Formula  Case  Theory  Remark  Result
non-crystalline SiO2 with 4.1 surface OH groups per square nanometer  H2 adsorbed on a full inhibitor layer of butyl(dimethylamino)dimethylsilane (bound by SiMe2(nBu)(NMe2) + H* → SiC6H15* + C2H7N; 2.1 per nm²), A = 1.45 nm² per cell  HSE06-D3(BJ)//r2SCAN+rVV10  r2SCAN+rVV10 missed its lab check on layers' densities and losses; one patch of a glass that a learned potential made; the slab has a lower form  molecular E_ads, negative for exothermic adsorption -0.04 eV
bare tungsten(110)  reaction Y(MeCp)3 → C18H20Y* + H* (by C-H scission; Y(MeCp)3 = tris(methylcyclopentadienyl)yttrium) at a full inhibitor layer of aniline (bound by aniline → C6H6N* + ½ H2; 2.7 per nm²), less one molecule per cell,, A = 1.48 nm² per cell  r2SCAN+rVV10  not checked against measurements  ΔE, separated reactants → adsorbed products -1.95 eV
non-crystalline HfO2 with 6.7 surface OH groups per square nanometer  reaction O-H* + Hf(NMe2)4 → O-Hf(NMe2)3* + HNMe2 (Hf(NMe2)4 = tetrakis(dimethylamido)hafnium) at a full inhibitor layer of (dimethylamino)dimethyl(3,3,3-trifluoropropyl)silane (bound by SiMe2(C2H4CF3)(NMe2) + H* → SiC5H10F3* + C2H7N; 1.7 per nm²), less one molecule per cell,, A = 1.19 nm² per cell  optB88-vdW//r2SCAN+rVV10  not checked against measurements; one patch of a glass that a learned potential made  ΔE, separated reactants → adsorbed products -1.39 eV; reaction energy to the fully separated products, referenced to the separated reactants -2.01 eV
clean TiN(100)  TiI4 adsorbed on a full inhibitor layer of butanethiol (bound by BuSH → C4H9S* + ½ H2; 5.6 per nm²), less one molecule per cell,, A = 1.78 nm², P = 10 Pa  transition-state theory on r2SCAN+rVV10  not checked against measurements; the reference layer relaxed to a lower form; with estimated vibrations  log10 of the equilibrium fractional coverage by the intact molecule at 400 °C, ignoring reactions -10.0
bare ruthenium(0001)  reaction Ru(acac)2(CO)2 → Ru(acac)2(CO)* + CO* (Ru(acac)2(CO)2 = bis(acetylacetonato)dicarbonylruthenium) at a full inhibitor layer of acetylacetone (enol) (bound by Hacac → C5H7O2* + ½ H2; 2.5 per nm²), less one molecule per cell,, A = 1.57 nm², P = 10 Pa  transition-state theory on optB88-vdW//r2SCAN+rVV10  not checked against measurements; with estimated vibrations  Arrhenius parameter Ea for the rate constant from the adsorbed state at 250 °C 0.46 eV; decadic logarithm of the rate coefficient in s⁻¹ for reaction out of the adsorbed state at 250 °C 8.6; log kb (base 10, backward reaction, s⁻¹) at 250 °C 10.8; log10 of the gross forward rate per site in s⁻¹ at 250 °C, not corrected for the reverse reaction 4.1
bare copper(111)  reaction Hf(OiPr)4 → C12H27HfO4* + H* (by C-H scission; Hf(OiPr)4 = tetraisopropoxohafnium) at a full inhibitor layer of butanethiol (bound by BuSH → C4H9S* + ½ H2; 6.1 per nm²), less one molecule per cell,, A = 1.48 nm², P = 10 Pa  transition-state theory on rev-vdW-DF2//r2SCAN+rVV10  not checked against measurements; a surface atom is drawn up, over an unknown barrier; an unconfirmed saddle; with estimated vibrations  log kb (base 10, backward reaction, s⁻¹) at 250 °C 8.8